Calculated properties

rev-vdW-DF2 run on Li4AgAu3S4 (lithium silver gold sulfide) (C2/m) finished: hole mass (harmonic mean over directions) = 0.413 m_e